Computed values

## amorphous Ga-Zn-O with Ga:Zn = 1:5, Zn atom (neighbours O at 1.92 and 2.05 Å; H at 1.77 Å; nearest metal Zn at 2.35 Å; 1.53 Å from the defect) at an O vacancy with one H 2.6 Å away (charge -1; as H on metal; the missing O was bonded to 1 Ga and 2 Zn; the metals nearest to the vacant site are Zn at 1.4 Å, Zn at 1.5 Å, Zn at 1.8 Å, Ga at 2.5 Å and Zn at 2.9 Å)
HSE06 ΔSCF on r2SCAN geometries results
remark: not checked against measurements; a learned potential made the glass; it may ionize in a larger cell; metals trap two of the electrons, and in HSE06 such forms are almost never as stable as charge +1; without the cell's charged background, about 0.2 eV higher per unit of positive charge
Zn 2p BE shift vs. mean Zn BE of the defect-free film: 0.39 eV

## amorphous In-Zn oxide (In:Zn = 1:3), nearest metal to an H on metal at an O vacancy holding two H (charge +2)
LAK ΔSCF on r2SCAN geometries results
remark: not checked against measurements; a learned potential made the glass; without the cell's charged background, about 0.2 eV higher per unit of positive charge
Zn 2p ⟨ΔE_b⟩ over 5 Zn sites (zero at the mean Zn binding energy of the film without defects): 0.52 eV
minimum Zn 2p core-level binding-energy shift over 5 Zn sites (relative to the Zn mean in the defect-free film): 0.23 eV
Zn 2p binding energy minus its mean over Zn atoms in the defect-free film, highest of 5 sites where the atom in question is Zn: 0.91 eV

## amorphous In-Zn oxide (In:Zn = 1:5), Zn atom (with a share of the trapped electrons; neighbours O at 1.97, 1.98 and 2.09 Å; nearest metal Zn at 2.59 Å; 1.48 Å from the defect) at an O vacancy with one H 2.3 Å away (charge -1; as H on metal; the missing O was bonded to 1 In and 4 Zn; the metals nearest to the vacant site are Zn at 1.5 Å, Zn at 1.7 Å, Zn at 2.0 Å, Zn at 2.4 Å and In at 2.4 Å)
HSE06 ΔSCF on r2SCAN geometries results
remark: not checked against measurements; a learned potential made the glass; it may ionize in a larger cell; metals trap two of the electrons, and in HSE06 such forms are almost never as stable as charge +1; without the cell's charged background, about 0.2 eV higher per unit of positive charge
Zn 2p BE shift vs. mean Zn BE of the defect-free film: 0.21 eV

## amorphous In-Zn oxide (In:Zn = 2:1), Zn atom (neighbours O at 1.93, 1.99, 1.99 and 2.06 Å; nearest metal Zn at 2.92 Å; 2.44 Å from the defect) at interstitial H (charge +1; as a hydroxyl; nearest metals Zn at 2.4 Å, Zn at 2.6 Å, In at 2.7 Å, In at 2.9 Å and In at 2.9 Å)
HSE06 ΔSCF on r2SCAN geometries results
remark: not checked against measurements; a learned potential made the glass; without the cell's charged background, about 0.2 eV higher per unit of positive charge
Zn 2p BE shift vs. mean Zn BE of the defect-free film: 0.78 eV

## amorphous In-Zn-O with In:Zn = 1:2, Zn atom (neighbours O at 1.95, 1.96 and 2.02 Å; H at 1.62 Å; nearest metal Zn at 2.65 Å; 1.62 Å from the defect) at an O vacancy holding one H (charge -1; as H on metal; the missing O was bonded to 3 Zn; nearest metals Zn at 1.7 Å, Zn at 1.7 Å, Zn at 2.8 Å, Zn at 3.1 Å and In at 3.1 Å)
r2SCAN ΔSCF results
remark: not checked against measurements; a learned potential made the glass; it may ionize in a larger cell; metals trap two of the electrons, and in HSE06 such forms are almost never as stable as charge +1; includes a lasting rearrangement of the glass; without the cell's charged background, about 0.2 eV higher per unit of positive charge
Zn 2p BE shift vs. mean Zn BE of the defect-free film: 0.21 eV

## amorphous Ga-Zn-O with Ga:Zn = 1:1, Zn atom (with a share of the trapped electrons; neighbours O at 1.94 and 1.98 Å; nearest metal Zn at 2.58 Å; 2.56 Å from the defect) at an O vacancy holding one H (charge -1; as H on metal; the missing O was bonded to 1 Ga and 3 Zn; nearest metals Ga at 1.8 Å, Zn at 2.6 Å, Zn at 2.6 Å, Zn at 2.7 Å and Ga at 2.8 Å)
LAK ΔSCF on r2SCAN geometries results
remark: not checked against measurements; a learned potential made the glass; metals trap two of the electrons; includes a lasting rearrangement of the glass; without the cell's charged background, about 0.2 eV higher per unit of positive charge
Zn 2p BE shift vs. mean Zn BE of the defect-free film: 0.59 eV

## amorphous 1:3:6 indium-gallium-zinc oxide, Zn atom (with a share of the trapped electrons; neighbours O at 1.94, 1.99 and 2.01 Å; nearest metal In at 2.61 Å; 2.53 Å from the defect) at an O vacancy holding one H (charge -1; as H on metal; the missing O was bonded to 1 Ga and 2 Zn; nearest metals Ga at 1.8 Å, Zn at 1.9 Å, Zn at 2.5 Å, Ga at 2.9 Å and Zn at 3.4 Å)
LAK ΔSCF on r2SCAN geometries results
remark: not checked against measurements; a learned potential made the glass; it may ionize in a larger cell; metals trap two of the electrons, and in HSE06 such forms are almost never as stable as charge +1; without the cell's charged background, about 0.2 eV higher per unit of positive charge
Zn 2p BE shift vs. mean Zn BE of the defect-free film: -0.30 eV

## amorphous Ga-Zn-O with Ga:Zn = 1:2, Zn atom (neighbours O at 1.96, 1.99, 2.04 and 2.17 Å; nearest metal Zn at 3.00 Å; 2.27 Å from the defect) at interstitial H (charge +1; as a hydroxyl; nearest metals Zn at 2.3 Å, Zn at 2.5 Å, Ga at 2.6 Å, Zn at 2.8 Å and Zn at 2.9 Å)
r2SCAN ΔSCF results
remark: not checked against measurements; a learned potential made the glass; without the cell's charged background, about 0.2 eV higher per unit of positive charge
Zn 2p BE shift vs. mean Zn BE of the defect-free film: 0.15 eV

## amorphous 2:1:3 indium-gallium-zinc oxide, Zn atom (neighbours O at 1.97, 2.02 and 2.04 Å; H at 1.70 Å; nearest metal Zn at 2.99 Å; 1.7 Å from the defect) at two interstitial H from a split H2 (charge 0; as one H on metal and a hydroxyl; the metals nearest to either H are Zn at 1.7 Å, Zn at 1.8 Å, Zn at 2.2 Å, In at 2.6 Å and In at 2.8 Å)
LAK ΔSCF on r2SCAN geometries results
remark: not checked against measurements; a learned potential made the glass
Zn 2p BE shift vs. mean Zn BE of the defect-free film: 0.15 eV

## amorphous In-Zn-O with In:Zn = 1:1, Zn atom (neighbours O at 1.98, 1.99 and 2.08 Å; H at 1.62 Å; nearest metal Zn at 2.73 Å; 1.62 Å from the defect) at an O vacancy holding two H (charge 0; as two H on metals; the missing O was bonded to 2 In and 2 Zn; nearest metals Zn at 2.0 Å, In at 2.1 Å, Zn at 2.5 Å, In at 2.7 Å and In at 3.4 Å)
HSE06 ΔSCF on r2SCAN geometries results
remark: not checked against measurements; a learned potential made the glass; the structure isn't a minimum in HSE06
Zn 2p BE shift vs. mean Zn BE of the defect-free film: 0.11 eV